{"formula": "Cs2MgCdSb2", "sg": "P-4m2", "xc": "LDA", "volume [A^3/atom]": 34}
{"formula": "Sr2GeAs2", "sg": "P21/c", "xc": "GGA-PBEsol", "onset energy of strong light absorption (abs. coeff. 10/μm) [eV]": 1.254, "optical reflectivity at a wavelength of 589 nm [%]": 43.32, "extinction coefficient k at 589 nm": 1.915, "real part of the complex refractive index at 193 nm": 1.242, "extinction coefficient k at 193 nm": 1.999}
{"formula": "Ag2 Ba2 Co1 O2 Se2", "sg": "I4/mmm, tetragonal", "case": "(100) slab, 4.0 Å thick film", "xc": "PBEsol+DMFT", "largest long-lived d-shell local moment in the paramagnetic state [Bohr magnetons]": 2.661, "largest instantaneous d-shell magnetic moment [Bohr magnetons]": 2.718}
{"formula": "Al1 Pt5 Zn2", "sg": "Pbam, orthorhombic", "case": "substitutional Au impurity at the Pt site (AuPt) (next to 1 Al, 7 Pt and 4 Zn), 1 out of 20", "xc": "r2SCAN+SOC", "remark": "doubtful: it includes the strain energy of another functional's geometry", "substitution energy E_sub [eV]": 0.3}